tetragonal CsTlSe (P4/nmm); DFT-LDA (remark: doubtful); CBM effective mass: 0.43 m_e